Simulation summary

Calculations on AuSn2Te3 (gold tin telluride) in Immm with GGA-PBEsol yield a cell volume per atom of 27.5 Å³/atom.

Calculations on PbZn7O8 (lead zinc oxide) in P3m1 (+4.5% isotropic strain within the (0001) plane) with PET-OMAD-S (machine-learned potential) yield a total energy per atom referenced to zero strain of 27.33 meV atom⁻¹ and a ⟨σ_∥⟩ (tension positive) of 7.338 GPa.

Calculations on Cr4Mn2CAs in P-3m1 with HSE06 hybrid DFT yield a calculated E_g of 0.00 eV.

With HSE06 hybrid DFT, we obtain for the Fe-Ir-Al compound FeIr2Al4 in P42/mmc (remark: doubtful: it includes the strain energy of another functional's geometry) an energy per atom referenced to the I4/mmm atomic arrangement of -9.637 meV atom⁻¹.

With r2SCAN meta-GGA, we obtain for the Hf-Ti-Mo-Pd compound HfTiMoPd in P4mm a density of electronic states g(E) within roughly 0.2 eV on either side of the Fermi level of 0.626 states/eV per atom and an average electron speed at the Fermi level of 3.970 10⁵ m/s.

With WC, we obtain for Cd2BiPSe6 in Cmc21 a calculated E_g of 0.77 eV.

With PET-OMat-S (machine-learned potential), we obtain for ordered InSn0.5Ge0.5S2 in P2/m a Hill-averaged shear modulus G_H of 20.62 GPa, an E_VRH of 55.23 GPa, a Voigt-Reuss-Hill Poisson ratio ν_VRH of 0.339, a polycrystalline longitudinal sound velocity of 4.117 km/s, a speed of sound (shear waves, polycrystal) of 2.031 km/s and a Debye characteristic temperature from elastic data of 239.4 K.

With r2SCAN meta-GGA, we obtain for Cs2CAs2 in I4/mmm an extinction coefficient k at 193 nm of 0.882.